First-principles data

one F atom on free-standing monolayer h-BN with a 21.8° tilt boundary of pentagons and heptagons, with B-B bonds, the relaxed defect's two sides differ, and one is called the upper, where it lands from above by HSE06-D3(BJ) on r2SCAN+rVV10 geometries => total m_spin 1 Bohr magnetons
Si on Hf's site near the interface of monoclinic HfO2(001) on amorphous SiO2, 0.4 Å into the monoclinic HfO2 from interface 2, at a site bonded to 7 O by HSE06 (remark: one site in one model) => total spin magnetization in charge state -2 0.00 Bohr magnetons, length of the shortest bond formed by the Si atom, with O, charge state -2 1.662 Å, IAO atomic charge of Si for the defect in charge state -2 1.01 e
H_i near the Al2O3/Al0.25Ga0.75N(0001) interface, 5.0 Å into the Al0.25Ga0.75N from interface 2, the N face, (000-1), of Al0.25Ga0.75N against Al2O3, bonded to 1 N at charge +1, bonded to 2 Al + 1 Ga at charge -1 by HSE06 (remark: one site in one model) => total spin magnetization in charge state +1 0.00 Bohr magnetons, length of the shortest bond formed by the H atom, with N, charge state +1 1.006 Å, IAO atomic charge of H for the defect in charge state +1 0.25 e
regular Si-Si bond with an added O atom near the SiO2/Si(001) interface, 0.2 Å into the amorphous SiO2 from interface 2 by HSE06 (remark: one site in one model) => total spin magnetization in charge state 0 0.00 Bohr magnetons, length of the shortest bond formed by the O atom, with Si, charge state 0 1.588 Å, IAO atomic charge of O for the defect in charge state 0 -0.93 e
oxygen-vacancy–sulfur complex near the interface of an amorphous SiO2 film on amorphous InGaZnO4, 6.4 Å into the amorphous InGaZnO4 from interface 1 by HSE06 (remark: one site in one model) => total spin magnetization in charge state +4 0.00 Bohr magnetons, length of the shortest bond formed by the S atom, with O, charge state +4 1.549 Å, IAO atomic charge of S for the defect in charge state +4 1.09 e
interstitial O atom close to the interface of amorphous Al2O3 with single-layer MoS2, 2.1 Å into the amorphous Al2O3 from interface 1, bonded to 1 Al + 1 O at charge +2, bonded to 2 Al + 1 H at charge -2 by HSE06+D3(BJ) (remark: one site in one model; the defect moves or rebonds away from this site) => total spin magnetization in charge state -2 0.00 Bohr magnetons, length of the shortest bond formed by the O atom, with H, charge state -2 0.971 Å, IAO atomic charge of O for the defect in charge state -2 -0.83 e
N replacing O near the interface of an amorphous HfO2 layer on amorphous InGa3Zn2O8, 5.5 Å into the amorphous HfO2 from interface 1, at a site bonded to 4 Hf by HSE06 (remark: one site in one model) => total spin magnetization in charge state 0 1 Bohr magnetons, length of the shortest bond formed by the N atom, with Hf, charge state 0 2.115 Å, IAO atomic charge of N for the defect in charge state 0 -0.69 e, maximum on-site spin moment from Hirshfeld partitioning, on N, charge state 0 0.76 Bohr magnetons
atomic Ti incorporated interstitially in silicon-rich a-SiN:H ([H] = 13 at.%), charge +1, mean over cells' lowest sites by r²SCAN (remark: the glass is a bond-switching model) => N↑ − N↓ 1 Bohr magnetons
an As dangling bond (backed by one As, one Ga and one In) with O in place of the As near the interface of Al2O3 on As-terminated In0.5Ga0.5As(001), 1.3 Å into the In0.5Ga0.5As from interface 2, the lower As-terminated (001) face of In0.5Ga0.5As against Al2O3 by HSE06 (remark: one site in one model) => total spin magnetization in charge state 0 0.00 Bohr magnetons, length of the shortest bond formed by the O atom, with As, charge state 0 1.788 Å, IAO atomic charge of O for the defect in charge state 0 -0.83 e
O vacancy with 2 F atoms added near the interface between HfO2 and Ge(001), 0.4 Å into the amorphous HfO2 from interface 1, the upper (001) face of Ge against HfO2 by HSE06 (remark: one site in one model) => total spin magnetization in charge state 0 0.00 Bohr magnetons
interstitial hydrogen near the 4H-SiC(1-100)/SiO2 interface, 1.8 Å into the amorphous SiO2 from interface 2, bonded to 1 O at charge +1, bonded to 1 C at charge -1 by HSE06 (remark: one site in one model) => total spin magnetization in charge state +1 0.00 Bohr magnetons, length of the shortest bond formed by the H atom, with O, charge state +1 1.021 Å, IAO atomic charge of H for the defect in charge state +1 0.39 e
O interstitial near SiO2 on both polar faces of Al0.25Ga0.75N, 2.4 Å into the Al0.25Ga0.75N from interface 2, the N face, (000-1), of Al0.25Ga0.75N against SiO2, bonded to 2 Al + 2 Ga at charge +2, bonded to 2 Al + 1 Ga at charge -2 by HSE06 (remark: one site in one model; the defect moves or rebonds away from this site) => total spin magnetization in charge state +2 2 Bohr magnetons, length of the shortest bond formed by the O atom, with Al, charge state +2 1.924 Å, IAO atomic charge of O for the defect in charge state +2 -0.77 e, maximum on-site spin moment from Hirshfeld partitioning, on N, charge state +2 0.89 Bohr magnetons
Ge-Ge + 2F complex at a regular bond near the GeO2/Ge(001) interface, 1.1 Å into the Ge from interface 1 by HSE06 (remark: one site in one model) => total spin magnetization in charge state 0 0.00 Bohr magnetons
oxygen vacancy (V_O) close to the interface between amorphous La2O3 and amorphous SiO2, 1.5 Å into the amorphous SiO2 from interface 2, at a site bonded to 1 La + 2 Si by HSE06 (remark: one site in one model) => total spin magnetization in charge state 0 0.00 Bohr magnetons, shortest distance between neighbouring atoms across the vacancy, Si-La, charge state 0 2.98 Å
a Si vacancy with added 3 H near the interface of Si4O5N2 on Si(001), 3.4 Å into the Si from interface 1 by HSE06 (remark: one site in one model) => total spin magnetization in charge state 0 1 Bohr magnetons, maximum on-site spin moment from Hirshfeld partitioning, on Si, charge state 0 0.52 Bohr magnetons
Fe on Si's site near the interface of pseudomorphic Si0.75Ge0.25 on Si(001), 2.1 Å into the Si0.75Ge0.25 from interface 1, at a site bonded to 4 Si by HSE06 (remark: one site in one model) => total spin magnetization in charge state +1 3 Bohr magnetons, length of the shortest bond formed by the Fe atom, with Si, charge state +1 2.406 Å, IAO atomic charge of Fe for the defect in charge state +1 0.89 e, maximum on-site spin moment from Hirshfeld partitioning, on Fe, charge state +1 3.28 Bohr magnetons